Simulation summary

Ti2HfCN2 [Immm, No. 71], bismuth substitutional on titanium (Bi_Ti), under -0.8% of biaxial strain in the (100) plane (on the ordered crystal's own axes), 25% Bi by PBEsol → density of states within about 0.4 eV of the Fermi level 0.333 states/eV per atom
TiMoS2Se2 [P3m1, No. 156], phosphorus substitutional on selenium (P_Se) (next to 3 Ti), 1 in 8 by r2SCAN+D3(BJ) → density of states within about 0.4 eV of the Fermi level 0.197 states/eV per atom